DFT results

- monoclinic HfO2 [P21/c], Nb on Hf's site next to interstitial O, in its lowest form at each charge: HSE06 (remark: not checked against measurements) lowest principal value of the elastic dipole (positive if it expands the crystal) (charge -1, Fermi level at the valence band top) -7.6 eV, middle principal value of the elastic dipole (positive if it expands the crystal) (charge -1, Fermi level at the valence band top) -3.1 eV, highest principal value of the elastic dipole (positive if it expands the crystal) (charge -1, Fermi level at the valence band top) 3.5 eV